{"compound": "substrate-free HfO2 film 4 cation layers thick, cut parallel to the (100) plane of the cubic Fm-3m crystal", "system": "no adsorbates", "method": "HSE06 on r2SCAN+rVV10 geometries", "remark": "not checked against measurements; the film left that phase as it relaxed, and what it became depends on the search; the k-mesh can miss a band edge", "VBM depth below the mean vacuum level of the two faces [eV]": 8.33, "electron affinity E_vac − EC (avg. of both sides) [eV]": 2.96, "theoretical band-gap energy (counting any surface states) [eV]": 5.37}
{"compound": "clean silicon (100) surface with p(2×2) dimer buckling", "system": "band of the rock of CH3 bonded to Si (mixed with the antisymmetric Si-C stretch of CH3 bonded to Si; the 2nd highest in wavenumber of 3 such; 2 modes per cell) at the reacting site after the step SiMe3(NMe2) → SiMe3* + NMe2*, cell covering 1.2 square nanometres", "method": "rev-vdW-DF2", "remark": "not checked against measurements; the product may have lower forms", "IIR per cell (E ⊥ surface) [km/mol]": 1.4}